DFT results

According to harmonic transition-state theory on r²SCAN+rVV10//rev-vdW-DF2, the reaction Al(EtCp)Cl* → AlCl* + (EtCp)* on Al-terminated NiAl(100) (remark: the same calculation in rev-vdW-DF2 missed its lab check on barriers; an adsorbate's ring lies on the surface, and has nearly left its metal; the barrier may be far too high, as the path may not begin at the reactant's lowest pose; no saddle, as the path falls straight to the products) has a log10 of the rate constant of the forward reaction in s⁻¹ at 200 °C of 8.3, a log10 of the rate constant of the forward reaction in s⁻¹ at 300 °C of 9.5 and a log10 of the rate constant of the forward reaction in s⁻¹ at 400 °C of 10.3.
According to harmonic transition-state theory on rev-vdW-DF2, N2H4* + F* → NH2NH* + HF* on Rh(111) (9.9 F/nm² precoverage) (cell cross-section 1.01 nm^2) (remark: this method missed its lab check on clean surfaces' barriers) has a log10(kf/s⁻¹) at 200 °C, per site at unit coverages of 7.2, a log10(kf/s⁻¹) at 300 °C, per site at unit coverages of 8.2 and a log10(kf/s⁻¹) at 400 °C, per site at unit coverages of 8.9.
At the harmonic transition-state theory on rev-vdW-DF2 level, *SiFCH3 → *SiCH3 + *F on the Si/Ti-terminated Ti5Si3(0001) facet (remark: this method missed its lab check on barriers; the program warned about an electronic state; the barrier may be too low, as DFT didn't follow the whole path) shows a log10 of the rate constant of the forward reaction in s⁻¹ at 200 °C of 11.6, a log10 of the rate constant of the forward reaction in s⁻¹ at 300 °C of 11.8, a log10 of the rate constant of the forward reaction in s⁻¹ at 400 °C of 12.0 and a log10 of the site-normalized backward rate constant in s⁻¹ at unit coverages, 300 °C of 3.7.
According to harmonic transition-state theory on r²SCAN+rVV10//rev-vdW-DF2, the splitting of adsorbed AlCl3 into adsorbed AlCl2 and one chlorine adatom on Al-terminated RuAl(100) with aluminum predeposited at an areal density of 14.9 atoms/nm² (cell cross-section 1.07 nm^2) (remark: the same calculation in rev-vdW-DF2 missed its lab check on clean surfaces' barriers; the layer is metastable; may be too fast, as any rise to the separated fragments isn't counted) has a log10 of the rate constant of the forward reaction in s⁻¹ at 200 °C of 8.2, a log10 of the rate constant of the forward reaction in s⁻¹ at 300 °C of 9.1, a log10 of the rate constant of the forward reaction in s⁻¹ at 400 °C of 9.7 and a log10 of the reaction probability per gas-surface collision at 300 °C of 0.0.
At the harmonic transition-state theory on optB88-vdW//rev-vdW-DF2 level, the reaction AlH(Me-amd)* → Al(Me-amd)* + H* on Cu(111) (Me-amd: N,N'-dimethylacetamidinate) (remark: the same calculation in rev-vdW-DF2 missed its lab check on barriers) shows a log10 of the rate constant of the forward reaction in s⁻¹ at 200 °C of 12.3, a log10 of the rate constant of the forward reaction in s⁻¹ at 300 °C of 12.5, a log10 of the rate constant of the forward reaction in s⁻¹ at 400 °C of 12.7 and a log10 of the site-normalized backward rate constant in s⁻¹ at unit coverages, 300 °C of 11.9.
According to harmonic transition-state theory on RPBE//rev-vdW-DF2, the dissociation step *CH3N(C)CHCO → *CH3N(C)CH + *CO on the (0001) facet of Co has a log10 of the rate constant of the forward reaction in s⁻¹ at 200 °C of 5.9, a log10 of the rate constant of the forward reaction in s⁻¹ at 300 °C of 7.2, a log10 of the rate constant of the forward reaction in s⁻¹ at 400 °C of 8.1 and a log10 of the site-normalized backward rate constant in s⁻¹ at unit coverages, 300 °C of 5.5.
At the harmonic transition-state theory on optB88-vdW//rev-vdW-DF2 level, the reaction SiH3Cl* → SiH3* + Cl* on Si-terminated MnP-type RhSi(011) (axes b < a < c) precovered with 4.4 CH2CHCH2 per nm² (1.58 nm² cell) (remark: the same calculation in rev-vdW-DF2 missed its lab check on clean surfaces' barriers; an adsorbed state may be short-lived; the layer rearranges into a higher form than its reference, and a lower one may exist; the path may rise further; only an estimate, as no saddle converged) shows a log10 of the rate constant of the forward reaction in s⁻¹ at 200 °C of -3.6, a log10 of the rate constant of the forward reaction in s⁻¹ at 300 °C of -1.0 and a log10 of the rate constant of the forward reaction in s⁻¹ at 400 °C of 0.9.
At the harmonic transition-state theory on rev-vdW-DF2 level, H2(ads) → 2 H(ads) on Mo(321) with 6.3 preadsorbed I atoms per nm² (cell cross-section 1.11 nm^2) (remark: this method missed its lab check on clean surfaces' barriers; an adsorbed state may be short-lived; getting through the layer probably has a higher barrier; the saddle is mainly another motion than the bond's breaking) shows a log10 of the rate constant of the forward reaction in s⁻¹ at 200 °C of 8.9, a log10 of the rate constant of the forward reaction in s⁻¹ at 300 °C of 8.9 and a log10 of the rate constant of the forward reaction in s⁻¹ at 400 °C of 9.0.
At the harmonic transition-state theory on r²SCAN+rVV10//rev-vdW-DF2 level, the reaction Ir(cod)(Cp)* → Ir(cyclo[CCHCHCHCH])(cod)* + H* on Ir(211) precovered with 7.7 CO per nm² (1.82 nm² cell, cod: 1,5-cyclooctadiene) (remark: the same calculation in rev-vdW-DF2 missed its lab check on clean surfaces' barriers; the saddle has no imaginary mode on a rigid slab; the barrier may be too low, as DFT didn't follow the whole path; may be too fast, as any rise to the separated fragments isn't counted) shows a log10 of the rate constant of the forward reaction in s⁻¹ at 200 °C of 3.4, a log10 of the rate constant of the forward reaction in s⁻¹ at 300 °C of 5.0 and a log10 of the rate constant of the forward reaction in s⁻¹ at 400 °C of 6.1.
According to harmonic transition-state theory on r²SCAN+rVV10//rev-vdW-DF2, the rearrangement of Hf(NH3)Cl3* into Hf(HCl)(NH2)Cl2* on the Hf/N termination of HfN(100) (remark: the same calculation in rev-vdW-DF2 missed its lab check on barriers) has a log10 of the rate constant of the forward reaction in s⁻¹ at 200 °C of -4.0, a log10 of the rate constant of the forward reaction in s⁻¹ at 300 °C of -1.1, a log10 of the rate constant of the forward reaction in s⁻¹ at 400 °C of 1.0 and a log10 kb(300 °C) in s⁻¹, backward reaction of 12.0.
According to harmonic transition-state theory on optB88-vdW//rev-vdW-DF2, the reaction Ni(CH2CHCH2)(Cp)* → Ni(cyclo[CCHCHCHCH])(CH2CHCH2)* + H* on Ni-terminated δ-Ni2Si(100) (axes b < a < c) precovered with 22.9 Ni per nm² (cell cross-section 1.05 nm^2) (remark: the same calculation in rev-vdW-DF2 missed its lab check on clean surfaces' barriers; an adsorbate's ring lies on the surface, and has nearly left its metal; an adsorbed state may be short-lived; the program warned about an electronic state; may be too fast, as any rise to the separated fragments isn't counted) has a log10 of the rate constant of the forward reaction in s⁻¹ at 200 °C of 5.5, a log10 of the rate constant of the forward reaction in s⁻¹ at 300 °C of 6.8 and a log10 of the rate constant of the forward reaction in s⁻¹ at 400 °C of 7.7.
According to harmonic transition-state theory on rev-vdW-DF2, the reaction SiF4* → SiF3* + F* on Si-terminated ZrSi2(021) (axes c < a < b) (remark: this method missed its lab check on barriers; DFT didn't follow the whole path) has a log10 of the rate constant of the forward reaction in s⁻¹ at 200 °C of 9.0, a log10 of the rate constant of the forward reaction in s⁻¹ at 300 °C of 9.5, a log10 of the rate constant of the forward reaction in s⁻¹ at 400 °C of 9.8, a log10 of the site-normalized backward rate constant in s⁻¹ at unit coverages, 300 °C of 2.8 and a log10 of the reaction probability per gas-surface collision at 300 °C of -3.8.
At the harmonic transition-state theory on rev-vdW-DF2 level, SiH2I2* dissociation into SiH2I* and I* on Si-terminated NiSi2(111) with 15.6 preadsorbed Ni atoms per nm² (cell cross-section 1.15 nm^2) (remark: this method missed its lab check on clean surfaces' barriers; an adsorbed state may be short-lived; it may split as it lands) shows a log10 of the rate constant of the forward reaction in s⁻¹ at 200 °C of 12.0, a log10 of the rate constant of the forward reaction in s⁻¹ at 300 °C of 12.1 and a log10 of the rate constant of the forward reaction in s⁻¹ at 400 °C of 12.1.
At the harmonic transition-state theory on rev-vdW-DF2 level, the reaction Si2Cl6* → SiCl2SiCl3* + Cl* on Si-terminated Mo3Si(110) precovered with 3.0 PF3 per nm² (1.35 nm² cell) (remark: this method missed its lab check on clean surfaces' barriers; the layer rearranges into a higher form than its reference, and a lower one may exist; may be too fast, as any rise to the separated fragments isn't counted) shows a log10 of the rate constant of the forward reaction in s⁻¹ at 200 °C of 7.9, a log10 of the rate constant of the forward reaction in s⁻¹ at 300 °C of 8.5 and a log10 of the rate constant of the forward reaction in s⁻¹ at 400 °C of 9.0.
At the harmonic transition-state theory on r²SCAN+rVV10//rev-vdW-DF2 level, the reaction Ru(acac)2(CO)2* → Ru(acac)(CO)2* + acac* on Ru(10-11) (acac: acetylacetonate) (remark: the same calculation in rev-vdW-DF2 missed its lab check on barriers) shows a log10 of the rate constant of the forward reaction in s⁻¹ at 200 °C of 10.1, a log10 of the rate constant of the forward reaction in s⁻¹ at 300 °C of 10.6, a log10 of the rate constant of the forward reaction in s⁻¹ at 400 °C of 10.9, a log10 of the site-normalized backward rate constant in s⁻¹ at unit coverages, 300 °C of -0.5 and a log10 of the reaction probability per gas-surface collision at 300 °C of 0.0.
According to harmonic transition-state theory on r²SCAN+rVV10//rev-vdW-DF2, the reaction Ni(iPr-dad)2* → Ni(CH3CH(CH3)NCHCHNC(CH3)CH3)(iPr-dad)* + H* on Ni/Si-terminated NiSi(111) precovered with 0.6 iPr-dad per nm² (1.54 nm² cell, iPr-dad: 1,4-diisopropyl-1,4-diazabutadiene) (remark: the same calculation in rev-vdW-DF2 missed its lab check on clean surfaces' barriers; the layer rearranges into a higher form than its reference, and a lower one may exist; may be too fast, as any rise to the separated fragments isn't counted) has a log10 of the rate constant of the forward reaction in s⁻¹ at 200 °C of 4.4, a log10 of the rate constant of the forward reaction in s⁻¹ at 300 °C of 6.1 and a log10 of the rate constant of the forward reaction in s⁻¹ at 400 °C of 7.4.